{"formula": "amorphous In-Ga oxide (In:Ga = 1:1)", "case": "In atom (bonded to 5 O; 3.23 Å from the defect) at interstitial H (charge -1; as a hydroxyl; nearest metals Ga at 2.4 Å, Ga at 2.4 Å, Ga at 2.6 Å, In at 2.9 Å and In at 3.1 Å)", "xc": "r²SCAN", "remark": "not checked against measurements; a learned potential made the glass; it may ionize in a larger cell; metals trap two of the electrons, and in HSE06 such forms are almost never as stable as charge +1; includes a lasting rearrangement of the glass; without the cell's charged background, about 0.2 eV higher per unit of positive charge; with the core hole its sign may differ", "initial-state chemical shift of the In 1s binding energy from its mean in the defect-free film [eV]": 0.45, "In 1s binding energy shift in the initial-state approximation, relative to the same atom without the defect [eV]": -0.19}
{"formula": "the reaction 2 Ru(tmm)(CO)3(g) + 7 SiH2Cl2(g) → Ru2Si3(s) + 4 SiCl2(g) + 4 C2H2(g) + 6 CO(g) + 6 H2(g) + 6 HCl(g)", "case": "tmm: trimethylenemethane", "xc": "rev-vdW-DF2", "remark": "this method missed its lab check, putting depositions too far uphill", "reaction energy (electronic) [eV]": 20.72, "Gibbs reaction energy at 200 °C, all gases at 1 bar each [eV]": 7.89, "Gibbs reaction energy at 300 °C, all gases at 1 bar each [eV]": 5.53, "Gibbs reaction energy at 400 °C, all gases at 1 bar each [eV]": 3.16}
{"formula": "interstitial hydrogen in amorphous indium gallium zinc oxide (In:Ga:Zn = 5:1:6)", "case": "162-atom model no. 1, E_F = E_CBM, chemical potential from ½H2", "xc": "HISS", "remark": "a learned potential made the glass; the activation energy is too high, to judge by measurements; the highest saddle's energy is only estimated", "sum of the lowest formation energy and the long-range migration barrier, charge +1 [eV]": 0.32}
{"formula": "gas-phase dissociation CF3SF5⁺ (in loosely held pieces) → SF4CF3 + F⁺", "case": "parent molecule: trifluoromethylsulfur pentafluoride", "xc": "ωB97M-V//ωB97X-D3(BJ)", "remark": "not checked against measurements", "reaction energy for dissociation at 0 K [eV]": 11.50}
{"formula": "the reaction N2H4* → 2 NH2* on Ir(111) precovered with 13.6 F per nm²", "case": "1.03 nm² cell", "xc": "RPBE//rev-vdW-DF2", "remark": "no saddle, and the path may rise further", "energy of the highest point on the proposed path relative to the adsorbed reactant [eV]": 0.87, "maximum energy along the proposed path relative to the separately adsorbed products [eV]": 0.59}
{"formula": "Ca3Zr2O7 (Ruddlesden-Popper)", "case": "stress-free, space group Cmc21, the ideal Ruddlesden-Popper cell's axes a ≤ b, single domain at 0 K and fixed strain", "xc": "GGA-PBEsol", "remark": "not checked against measurements", "secant permittivity along b between ±1 MV/cm": 27.1, "electric-field-induced polarisation at 1 MV/cm along the stiffer of +b and −b [μC cm⁻²]": 2.29, "stored energy density ∫E dP from 0 to 1 MV/cm along b, on the stiffer side of the P–E curve [J/cm³]": 1.14, "field-induced polarization at 1 MV/cm along b in the softer sense [μC cm⁻²]": 2.33, "energy storage density at 1 MV/cm along b, in the softer direction [J/cm³]": 1.16}
{"formula": "ZnO (space group P63mc) doped with 1.2×10²¹ cm⁻³ Sb (2.78% of the Zn sublattice)", "case": "regular array of uncharged dopant atoms, r2SCAN-optimized cell of the undoped host, site point group 3m, spin-orbit effects omitted", "xc": "TASK on r²SCAN geometries", "remark": "not checked against measurements", "calculated forbidden energy gap of the dopant-free host [eV]": 2.069}
{"formula": "SiHF3(ads) → SiHF2(ads) + F(ads) on the W(110) surface", "xc": "rev-vdW-DF2", "remark": "this method missed its lab check; it probably has a faster way to split; the saddle is mainly another motion than the bond's breaking", "E_TS − E_IS, with the adsorbed reactant as initial state [eV]": 0.28, "saddle-point energy with respect to the gaseous reactant [eV]": 0.06}
{"formula": "C2/m β-Ga2O3 with 8.33% Zr-for-Ga substitution (3.2×10²¹ dopants per cm³)", "case": "periodic array of neutral dopants, site beside 6 O, at the undoped r2SCAN lattice", "xc": "r²SCAN", "remark": "not checked against measurements", "change in Fermi level penetration into the conduction band caused by the spin–orbit interaction (undoped host, rigid-band model, matched electron concentration) [eV]": 0.000}
{"formula": "polarite (PdBi)", "case": "crystal structure from r2SCAN, cell edges b, a, c in order of increasing length", "xc": "r²SCAN", "areal ballistic conductance for transport normal to the (001) plane [×10¹⁵ S/m²]": 0.485, "areal ballistic conductance for transport normal to the (100) plane [×10¹⁵ S/m²]": 0.501, "areal ballistic conductance for transport normal to the (010) plane [×10¹⁵ S/m²]": 0.497, "areal ballistic conductance for transport normal to the (110) plane [×10¹⁵ S/m²]": 0.529, "areal ballistic conductance for transport normal to the (101) plane [×10¹⁵ S/m²]": 0.496, "areal ballistic conductance for transport normal to the (011) plane [×10¹⁵ S/m²]": 0.510}
{"formula": "polar o-phase (Pca21) Hf0.5Zr0.5O2(001) with TiN(110) top and bottom contacts shorted together", "case": "8 cation planes thick, ordered alloy, rock-salt TiN strained to fit the film, abrupt single-domain model, polarization counted from cubic fluorite, at the interface that the polarization points away from", "xc": "r²SCAN+rVV10", "remark": "not checked against measurements; the film reconstructed here", "distance between the film's outermost cation plane and the first electrode plane [angstrom]": 2.45, "buckling Δz of the first electrode plane [angstrom]": 0.27, "areal Bader charge density of the nearer half of the electrode [e/nm²]": 1.90, "mean QTAIM charge of the outermost O atoms in the film [e]": -1.34, "max. height of film O above the film's terminating cation layer [angstrom]": 1.22}
{"formula": "(Sc, Mo) co-doped anatase TiO2 (2 Sc_Ti + 1 Mo_Ti in 8 f.u.)", "case": "most stable of the configurations considered, cell and ions relaxed without stress, Cm (No. 8), a ≤ b along the ideal anatase axes", "xc": "LDA", "remark": "the same calculation in r2SCAN+rVV10 missed its lab check", "wavenumber of the soft transverse optical phonon polarised along a [1/cm]": 51, "wavenumber of the soft transverse optical phonon polarised along b [1/cm]": 57, "c-axis soft-mode frequency [1/cm]": 318, "ratio of the soft-mode dielectric strength to the ionic permittivity along a": 0.19, "fraction of the b-axis ionic permittivity due to the soft mode": 0.14, "fraction of the c-axis ionic permittivity due to the soft mode": 0.18}
{"formula": "gas-phase dissociative electron attachment e⁻ + SiEt3Cl → SiEt2Cl + C2H5⁻", "xc": "ωB97M-V//ωB97X-D3(BJ)", "remark": "not checked against measurements", "minimum energy thermochemically required for the reaction at 0 K [eV]": 4.11}
{"formula": "polar orthorhombic (Pca21) ZrO2 with Al on 6.25% of the cation sites and compensating vacancies on 1.56% of the O sites", "case": "(001) film at 0% biaxial strain, one quasi-random Zr30Al2O63 cell, single domain, axis 1 the long one and 3 along the polarization as counted from fluorite", "xc": "LDA", "remark": "not checked against measurements", "C44 [GPa]": 68, "C55 [GPa]": 59, "C66 [GPa]": 101}
{"formula": "amorphous In-Ga-Zn oxide (In:Ga:Zn = 1:3:2)", "case": "Zn atom (bonded to 4 O at 1.94 to 2.05 Å), defect-free, quenched sample 4", "xc": "r²SCAN", "remark": "such values missed their lab check; a learned potential made the glass; the sign means little, as η is near 1", "C_Q (e²qQ/h) of ⁶⁷Zn [MHz]": 7.4, "electric field gradient asymmetry parameter": 0.96}
{"formula": "HCl/wz-ZnO(10-10) adsorption system (4.5 molecules nm⁻², initially bare surface)", "case": "reaction HCl(g) → HCl(surface, split or whole), 1.34 nm^2 surface supercell", "xc": "RPA@PBEsol//r²SCAN+rVV10", "remark": "not checked against measurements", "average reaction energy from zero to this coverage [eV]": -2.06}
{"formula": "gas-phase dissociative electron attachment e⁻ + B(CH2SiMe3)Cl2 → B(CH2SiMe3)Cl⁻ + Cl", "xc": "ωB97M-V//ωB97X-D3(BJ)", "remark": "not checked against measurements", "minimum energy thermochemically required for the reaction at 0 K [eV]": 4.57}
{"formula": "gaseous Si(SiCl3)Cl", "case": "name: chloro(trichlorosilyl)silicon", "xc": "ωB97M-V without VV10//ωB97X-D3(BJ)", "dipole moment [D]": 1.62}
{"formula": "amorphous ZrO2 on amorphous SiO2", "case": "O atom (bonded to 3 Zr at 2.04 to 2.10 Å; 6.1 Å into the amorphous ZrO2 from the interface) in a stack", "xc": "HSE06 ΔSCF", "remark": "atoms' shifts narrowly missed their lab check; one small model of the interface", "O 1s chemical shift from the average binding energy in the bulk-like region of the amorphous ZrO2 [eV]": -0.05}
{"formula": "β-Si3N4(0001) with 6.0 NH2 and 6.0 NH per nm²", "case": "Ga atom (in C2H6Ga; bonded to 2 C, and to N of the surface) of the adsorbed product of the step N-H* + GaMe3 → N-GaMe2* + CH4, coverage 0.67 per nm²", "xc": "HSE06 ΔSCF on r²SCAN+rVV10 geometries", "remark": "its lab check passed, but had no case like this; its calibration, in a metal, may not carry over; the product may have lower forms", "Ga 2p3/2 core-electron binding energy (CEBE) from the adsorbate-free substrate's vacuum level on a scale anchored to one measured line [eV]": 1121.67}
{"formula": "tantalum heminitride (Ta2N)", "sg": "P-31m", "case": "Co substitutional on N (Co_N), lowest-energy inequivalent site, rich limits bounded by the elemental phases or spontaneous vacancy formation, competing compounds not considered", "xc": "optB86b-vdW on r²SCAN geometries", "remark": "not checked against measurements", "defect formation energy of dissolved Co, Ta-rich chemical potentials, bulk Co reference [eV]": 2.54, "defect formation energy of dissolved Co, N-rich chemical potentials, bulk Co reference [eV]": 5.64}
{"formula": "filled skutterudite Co4SnSb12", "case": "r2SCAN-optimized geometry", "xc": "LAK + Boltzmann transport with a constant mean free path", "remark": "the same calculation in r2SCAN missed its lab check", "apparent carrier concentration from the magnitude of the mean Hall coefficient at 295 K [×10²² cm⁻³]": 1.54, "Hall-effect mobility at 295 K per nm of carrier mean free path [cm2/V·s]": 1.49}
{"formula": "Si(110) surface with its remaining dangling bonds terminated by H", "case": "reaction SiH2Cl2(g) → SiHCl2* + H* (dissociative adsorption) at two bonded surface atoms (bare Si and bare Si), periodic surface cell, 1.25 nm²", "xc": "transition-state theory on HSE06-D3(BJ)//r²SCAN+rVV10 with a CCSD(T) cluster correction", "remark": "r2SCAN+rVV10 missed its lab check on barriers", "log10 of the rate constant in s⁻¹ from the adsorbed state at 800 °C": 9.7, "log10 of the rate constant in s⁻¹ from the adsorbed state at 1000 °C": 10.0}
{"formula": "low quartz (silicon dioxide)", "case": "C–F defect pair (C_Si–F_O), charge 0, spin 1/2, about C1 symmetry, nucleus: O with 1 C at 1.36 Å and 1 Si at 1.64 Å, 1.36 Å from the atom with the most spin", "xc": "HSE", "smallest-magnitude principal value of the ¹⁷O hyperfine tensor [MHz]": 3.29, "intermediate-magnitude principal value of the ¹⁷O hyperfine tensor [MHz]": 4.29, "largest-magnitude principal value of the ¹⁷O hyperfine tensor [MHz]": -47.7, "core contribution to the ¹⁷O Fermi contact term [MHz]": 12.3}
{"formula": "formation of the WCl2Br⁺/Cl⁻ ion pair in electron collisions with free WCl3Br molecules", "xc": "PBE0-D3(BJ)//ωB97X-D3(BJ)", "remark": "not checked against measurements; a ground state's spin is unsure", "minimum energy thermochemically required for the reaction at 0 K [eV]": 8.47}
{"formula": "Ru at the Σ5 (310)[001] symmetric tilt grain boundary in bcc Mo", "case": "most stable site, one solute atom per 0.78 nm²", "xc": "r²SCAN", "distance from the Ru solute to the nearest Mo atom [angstrom]": 2.50, "net atomic charge of the Ru solute (Bader) [e]": -0.82, "atomic volume of the Ru solute (Voronoi) [Å³]": 16.1}
{"formula": "a vacancy of S in free-standing monolayer SnS (puckered)", "xc": "rev-vdW-DF2", "remark": "an unsure charge correction; such values missed their lab check", "(-1/-2) thermodynamic transition level above the valence band edge [eV]": 1.58, "(-1/-2) thermodynamic transition level below the conduction band edge [eV]": -0.07, "(-1/-2) transition level referenced to vacuum [eV]": -3.21}
{"formula": "amorphous oxide with a metal composition of In:Ga:Zn = 1:1:4", "case": "In atom (neighbours O at 2.11, 2.18, 2.18, 2.23, 2.25 and 2.35 Å; nearest metal Zn at 3.03 Å; 4.49 Å from the defect) at an O vacancy (charge +1; the missing O was bonded to 4 Zn; nearest metals Zn at 1.8 Å, Zn at 1.9 Å, Zn at 2.0 Å, Zn at 2.3 Å and Ga at 3.5 Å)", "xc": "LAK on r²SCAN geometries", "remark": "a learned potential made the glass; this form is never the stable one in HSE06", "s-orbital spin population in the atom's PAW sphere [electrons]": 0.001, "on-site p spin magnetisation within the PAW radius [electrons]": 0.000, "l = 2 spin population in the atom's PAW augmentation sphere [electrons]": 0.000}
{"formula": "the gas-phase dissociative ionization e⁻ + PCl2(NEt2) → PCl(NEt2)⁺ + Cl + 2 e⁻", "xc": "B2GP-PLYP-D3(BJ)//ωB97X-D3(BJ)", "remark": "not checked against measurements", "minimum energy thermochemically required for the reaction at 0 K [eV]": 9.80}
{"formula": "monoclinic hafnium dioxide", "sg": "P21/c", "case": "Si–vacancy defect pair (Si_Hf–V_Hf), charge -3, spin 1/2, about C1 symmetry, nucleus: Hf with 7 O at 2.04 to 2.24 Å, 2.21 Å from the atom with the most spin", "xc": "DD-PBE0 on HSE06 geometries", "N↑ − N↓ in the atom's Voronoi cell [electrons]": -0.009}
{"formula": "pre-reaction complex of the gas-phase ligand exchange Ta(CH3)3Cl2 + AlH3 → TaH(CH3)3Cl + AlH2Cl", "case": "singlet state", "xc": "ωB97M-V//ωB97X-D3(BJ)", "remark": "not checked against measurements", "enthalpy at 298 K with respect to the infinitely separated reactants [kJ mol⁻¹]": -69.5}
{"formula": "neutral Na atom interacting with a neutral Zn atom in vacuum", "case": "most stable electronic state found, plus sign indicates excess positive charge on the Zn side", "xc": "scalar-relativistic r²SCAN", "μ at 0.15 Å separation [D]": -5.40, "μ at 0.2 Å separation [D]": -5.17, "μ at 0.25 Å separation [D]": -3.59, "μ at 0.3 Å separation [D]": -2.17, "μ at 0.35 Å separation [D]": -1.56, "μ at 0.4 Å separation [D]": -0.43}